Computed values

ZnSe (R3m), conduction electrons
functional: r²SCAN+SOC
highest power factor over relaxation time (300 K): 1.4 ×10¹⁰ W/(m K² s)
highest power factor over relaxation time (600 K): 3.9 ×10¹⁰ W/(m K² s)
highest power factor over relaxation time (900 K): 7.0 ×10¹⁰ W/(m K² s)

AlSiS₃ (P3̄1m), at 600 K
functional: r²SCAN+rVV10
cubic forces at classical thermal displacements percent of harmonic: 20
four phonon percent of heat carrying phonons scattering: 8
tunnelling percent of conductivity: 7

TiNbCu₄ (Immm)
functional: r²SCAN
resistivity rise at 300 K: 0.37 % per K
resistivity at 77 K: 2.6 μΩ cm
resistivity of 8nm wire along best of three axes at 300 K: 17 μΩ cm
current weighted mean free path at 300 K: 6.9 nm
Drude lifetime at 300 K: 12 fs
electronic thermal conductivity by Wiedemann Franz at 300 K: 35 W/(m K)

monoclinic Cu₂GeS₃ (Cc)
functional: r²SCAN
remark: without LO-TO splitting
highest zone-center phonon: 398 cm-1

Ca2AlCrO5 (Ima2)
functional: r²SCAN+U and HSE06
electronic permittivity: 3.56
ionic permittivity: 8.60
refractive index: 1.89
birefringence: 0.084
reflectance below the gap: 0.094
electronic polarisability: 11.6 Å³ per formula unit

Cd2Sb2O7 (Fd-3m)
functional: r²SCAN
highest polar longitudinal frequency: 785 cm-1

PtGeS (Pca2₁)
functional: r²SCAN+SOC
remark: The undoped crystal's own electrons and holes change the coefficient by 10 μV/K or more up to 10¹⁸ per cm³ at 900 K, and the second set's often at heavier doping and lower temperature too. Those values hang on the gap, and on giving electrons and holes the same relaxation time. r2SCAN usually makes a gap too narrow. HSE06 gives these bands a gap of 1.39 eV
undoped Seebeck coefficient with scattering by density of states (600 K): -748 μV/K
undoped Seebeck coefficient with scattering by density of states (900 K): -496 μV/K

Dy₂O₂S (P3̄m1), at 600 K
functional: r²SCAN
frequency below which heat is carried (50%): 70 cm-1
frequency below which heat is carried (90%): 152 cm-1

Mg₂MnSbO₆ (P1)
functional: r²SCAN+U and HSE06
remark: signs depend on the cell's orientation
piezoelectric strain coefficient (d11): -0.2 pC/N
piezoelectric strain coefficient (d12): 0.8 pC/N
piezoelectric strain coefficient (d13): -0.1 pC/N
piezoelectric strain coefficient (d14): 0.8 pC/N
piezoelectric strain coefficient (d15): 2.2 pC/N
piezoelectric strain coefficient (d16): 0.0 pC/N

MgHfN2 (I41/amd), electrons
functional: r²SCAN+SOC
highest power factor over relaxation time (300 K): 3.4 ×10¹⁰ W/(m K² s)
highest power factor over relaxation time (600 K): 9.3 ×10¹⁰ W/(m K² s)
highest power factor over relaxation time (900 K): 17 ×10¹⁰ W/(m K² s)

Tl₆TeO₁₂ (R3̄), holes in the valence band
functional: r²SCAN+SOC
remark: The undoped crystal's own electrons and holes change the coefficient by 10 μV/K or more up to 10²⁰ per cm³ at 300 K, up to 10²¹ at 600 K and up to 10²¹ at 900 K, and the second set's often at heavier doping and lower temperature too. Those values, of which some even have their sign reversed, hang on the gap, and on giving electrons and holes the same relaxation time. r2SCAN usually makes a gap too narrow. HSE06 gives these bands a gap of 0.81 eV; The holes are so heavy that they may hop rather than move in bands, which the calculation assumes
highest power factor over relaxation time (300 K): 11 ×10¹⁰ W/(m K² s)
highest power factor over relaxation time (600 K): 7.0 ×10¹⁰ W/(m K² s)
highest power factor over relaxation time (900 K): 0.35 ×10¹⁰ W/(m K² s)

SrCuScSe3 (P21/m)
functional: HSE06
electronic permittivity: 6.65
refractive index: 2.58
birefringence: 0.274
reflectance below the gap: 0.195
electronic polarisability: 22.0 Å³ per formula unit

BaSrGe (Pnma)
functional: HSE06+SOC
undoped conductivity over relaxation time (a, 300 K): 0.00050 ×10¹⁸ per Ω m s
undoped conductivity over relaxation time (a, 600 K): 0.045 ×10¹⁸ per Ω m s
undoped conductivity over relaxation time (a, 900 K): 0.27 ×10¹⁸ per Ω m s
undoped conductivity over relaxation time (b, 300 K): 0.0028 ×10¹⁸ per Ω m s
undoped conductivity over relaxation time (b, 600 K): 0.22 ×10¹⁸ per Ω m s
undoped conductivity over relaxation time (b, 900 K): 1.1 ×10¹⁸ per Ω m s

Ag₃Sc(PO₄)₂ (C2/m), holes in the valence band
functional: r²SCAN+SOC
remark: The holes are so heavy that they may hop rather than move in bands, which the calculation assumes
Seebeck coefficient at 900 K (doping 1e+18 per cm³): 813 μV/K
Seebeck coefficient at 900 K (doping 1e+19 per cm³): 615 μV/K
Seebeck coefficient at 900 K (doping 1e+20 per cm³): 416 μV/K
Seebeck coefficient at 900 K (doping 1e+21 per cm³): 212 μV/K

AsP3 (Pm)
functional: r²SCAN+rVV10
vibrational free energy (50 K): 43 meV/atom
vibrational free energy (100 K): 41 meV/atom
vibrational free energy (200 K): 27 meV/atom
vibrational free energy (298 K): 4 meV/atom
vibrational free energy (600 K): -107 meV/atom
vibrational free energy (1000 K): -313 meV/atom

LuIr₂ (Fd3̄m)
functional: r²SCAN
resistivity at 300 K: 75 μΩ cm